Within DFT-PBEsol, a Pd dopant on a Rh site in RuRhCo [P3m1, trigonal] (1 out of 9) is found to have an electronic density of states near the Fermi level (within about 0.4 eV) of 1.282 states/eV per atom, a degree of spin polarisation around EF of -8.49 % and a highest spin magnetic moment among all atomic sites of 1.484 Bohr magnetons.